Computed values

- monoclinic ordered Cd₀.₅Zn₀.₅S₀.₇₅Te₀.₂₅ [Pm], Zn-site Cu (next to 3 S and 1 Te), 1 of 8 replaced: DFT (r2SCAN) lattice constant a 6.755 Å, lattice constant b 4.045 Å, lattice constant c 7.123 Å, mean distance from the doped site to its 4 nearest neighbours 2.414 Å, change in volume per atom -0.894 %
- rhombohedral ZnMn₂C [R3m]: DFT (PBEsol) lattice constant a 2.799 Å, lattice constant c 18.76 Å, density 7.327 g/cm³, mean distance to the nearest neighbour 2.102 Å, shortest distance between two atoms 1.923 Å
- Au [Im-3m], Ge substituting for Au, 1 in 32: DFT (r2SCAN) lattice constant a 3.277 Å, mean distance from the doped site to its 8 nearest neighbours 2.775 Å, change in volume per atom -0.133 %
- monoclinic ordered Mg₀.₄Hg₀.₄Zn₀.₂S [Cm]: DFT (r2SCAN) lattice constant a 13.35 Å, lattice constant b 4.028 Å, lattice constant c 9.894 Å
- triclinic AlGa₂In₃As₆ [P1], As-site Si (site 1 of 3), 1 of 18 replaced: DFT (r2SCAN) lattice constant a 5.853 Å, lattice constant b 7.232 Å, lattice constant c 8.340 Å, mean distance from the doped site to its 4 nearest neighbours 2.482 Å, change in volume per atom -0.157 %
- monoclinic NiIr₃Fe₄ [C2/m], Fe-site Os, 1 of 16 replaced: DFT (PBEsol) (remark: not the ground state) lattice constant a 5.207 Å, lattice constant b 5.205 Å, lattice constant c 7.683 Å, mean distance from the doped site to its 12 nearest neighbours 2.599 Å, change in volume per atom 1.031 %
- Sr2Zn4AlSn3 [P-4m2], Na substituting for Sr, 1 in 8: DFT (r2SCAN) lattice constant a 4.470 Å, lattice constant c 11.52 Å, mean distance from the doped site to its 16 nearest neighbours 3.520 Å, change in volume per atom -0.673 %
- Ti2CoGa [P4/mmm]: DFT (PBEsol) lattice constant a 2.762 Å, lattice constant c 7.276 Å